compound; symmetry; case; functional; remark; result; lab value
(012) NiTaP surface; #62; without spin polarization; r²SCAN; -; workfunction 4.3 eV; -
AgGe₆₃; #215; -; r²SCAN; -; B0 69 GPa; -
TlSbTe₂; #166; -; r2SCANh; -; "calculated direct gap Eg^dir 0.60 eV; mass per unit volume 7.08 g/cm3; formation energy ΔEcp relative to the most competing phases -14 meV/atom"; density 7.26 g/cm³
MnZr₃P₈O₂₈; #1; -; HSEsol; -; heat of formation -2.7 eV atom⁻¹; -
(111) beta-MoB surface; #63; -; r2SCAN+rVV10; -; workfunction 4.8 eV; -
Hf2Ti3Ge4; P21/c; (102) surface; r²SCAN; -; ΔE_ads of undissociated H₂O at the r²SCAN level -1.08 eV; -
HoAgTe2; P-421m; (001) surface; r²SCAN; 4f levels left out; "χ (semilocal DFT) 3.86 eV; semilocal ionisation potential IP = E_vac − EV 4.98 eV"; -
(111) GaMnGe surface; #129; -; r²SCAN; -; workfunction 4.3 eV; -
ZrZn2In; P4/mmm; (111) surface; RPBE; -; RPBE E_ads(NH₃, molecular) -0.75 eV; -
YAl2; Fd-3m; (210) surface; r²SCAN; -; surface energy γ 1.5 J m⁻²; -
Ga₄Mn₁₃Bi₂Si₂O₂₈; #12; -; r2SCAN+U; -; calculated electronic band gap 0.4 eV; -
YAl2Si2; P-3m1; -; r²SCAN; -; B0 83 GPa; -
CaGd4O7; P-1; -; HSE; -; "calculated direct gap Eg^dir 5.33 eV; calculated Eg (with SOC) 5.28 eV"; -
(312) Be₃Rh₄Ti surface; #123; -; r²SCAN; -; workfunction 4.4 eV; -
GaZr₃C; #63; Coᵢ defect; r²SCAN; -; "Co–host binding energy for a single guest atom -2.04 eV; ΔV_rel(Co_i) 13.2 Å3; M_tot(host cell + one Co atom) − M_tot(host cell) 0.32 μB"; -
InHgAsSe; #160; -; HSE06 with spin-orbit coupling where it matters, averaged at 300 K, over all directions; -; avg. mh* at the HSE06 level 0.34 mₑ; -